Computed values

Crystal & System & Theory & Remark & ΔE$_B$(O 1s) with respect to the pristine-film O average [eV] \\
\hline
low-density amorphous structure of InGaZnO$_4$ at 4.75 grams per cubic centimetre & O atom (neighbours Ga at 1.83 Å (which has 4 O), In at 2.08 Å (5 O), Zn at 2.29 Å (5 O); 3.76 Å from the defect) at an O vacancy holding one H (charge -1; as H on metal; the missing O was bonded to 3 In; nearest metals In at 2.0 Å, In at 2.6 Å, In at 2.9 Å, Zn at 3.1 Å and In at 3.6 Å) & r2SCAN ΔSCF & not checked against measurements; a learned potential made the glass; metals trap two of the electrons, and in HSE06 such forms are almost never as stable as charge +1; without the cell's charged background, about 0.2 eV higher per unit of positive charge & -0.83 \\